Calculations on La$_{2}$Ir$_{4}$AuGe$_{3}$ (P-4m2) with DFT-r2SCAN yield a number of electrons in occupied 5d states per Au atom of 9.6, a centroid of the occupied Au 5d PDOS (E$_{F}$ = 0) of -5.06 eV, a number of electrons in occupied 4s states per Ge atom of 1.4, a centroid of the occupied Ge 4s PDOS (E$_{F}$ = 0) of -9.45 eV, a number of electrons in occupied 4p states per Ge atom of 2.8 and a centroid of the occupied Ge 4p PDOS (E$_{F}$ = 0) of -4.08 eV.
With DFT-r2SCAN, we obtain for CsBa(BH$_{4}$)$_{3}$ (P2$_{1}$2$_{1}$2) a number of electrons in occupied 5p states per Cs atom of 6.0, a barycentre of the filled part of the Cs 5p band referenced to the valence band edge E$_{v}$ of -5.63 eV, a number of electrons in occupied 5p states per Ba atom of 6.0, a barycentre of the filled part of the Ba 5p band referenced to the valence band edge E$_{v}$ of -10.13 eV, a number of electrons in occupied 2p states per B atom of 2.9 and a barycentre of the filled part of the B 2p band referenced to the valence band edge E$_{v}$ of -0.65 eV.
Calculations on Y$_{4}$GaS$_{3}$ (I4/mmm) with DFT-r2SCAN yield a number of electrons in occupied 4d states per Y atom of 2.1, a number of electrons in occupied 4s states per Ga atom of 1.2, a centroid of the occupied Ga 4s PDOS (E$_{F}$ = 0) of -6.19 eV, a number of electrons in occupied 4p states per Ga atom of 2.5, a centroid of the occupied Ga 4p PDOS (E$_{F}$ = 0) of -1.26 eV and a number of electrons in occupied 3p states per S atom of 4.7.
With DFT-r2SCAN, we obtain for CrMnNi$_{4}$Sn$_{2}$ (R-3m) a number of electrons in occupied 5s states per Sn atom of 1.4, a centroid of the occupied Sn 5s PDOS (E$_{F}$ = 0) of -8.84 eV, a number of electrons in occupied 5p states per Sn atom of 3.3 and a centroid of the occupied Sn 5p PDOS (E$_{F}$ = 0) of -4.29 eV.
With r2SCAN+rVV10, we obtain for K$_{2}$Np$_{2}$VS$_{6}$ (C2/m) a number of electrons in occupied 3p states per K atom of 6.0, a barycentre of the filled part of the K 3p band referenced to the valence band edge E$_{v}$ of -14.15 eV, a number of electrons in occupied 6d states per Np atom of 2.2, a number of electrons in occupied 5f states per Np atom of 3.9, a barycentre of the filled part of the Np 5f band referenced to the valence band edge E$_{v}$ of -1.24 eV and a number of electrons in occupied 3d states per V atom of 3.7.
Calculations on CaTa6C3S6 (C2/m) with DFT-r2SCAN yield a number of electrons in occupied 5d states per Ta atom of 3.8, a number of electrons in occupied 2p states per C atom of 3.4, a centroid of the occupied C 2p PDOS (E$_{F}$ = 0) of -5.17 eV, a number of electrons in occupied 3p states per S atom of 4.7 and a centroid of the occupied S 3p PDOS (E$_{F}$ = 0) of -4.23 eV.
With DFT-r2SCAN, we obtain for KSbO3-type Bi$_{3}$Ir$_{3}$O$_{11}$ a number of electrons in occupied 6s states per Bi atom of 1.8, a centroid of the occupied Bi 6s PDOS (E$_{F}$ = 0) of -9.78 eV, a number of electrons in occupied 6p states per Bi atom of 1.3, a centroid of the occupied Bi 6p PDOS (E$_{F}$ = 0) of -5.07 eV, a number of electrons in occupied 5d states per Ir atom of 6.7 and a centroid of the occupied Ir 5d PDOS (E$_{F}$ = 0) of -3.54 eV.
With DFT-r2SCAN, we obtain for TiFeIr6 (P4/mmm) a number of electrons in occupied 3d states per Ti atom of 2.8, a centroid of the occupied Ti 3d PDOS (E$_{F}$ = 0) of -2.64 eV, a number of electrons in occupied 3d states per Fe atom of 6.5, a centroid of the occupied Fe 3d PDOS (E$_{F}$ = 0) of -3.62 eV, a number of electrons in occupied 5d states per Ir atom of 7.9 and a centroid of the occupied Ir 5d PDOS (E$_{F}$ = 0) of -3.41 eV.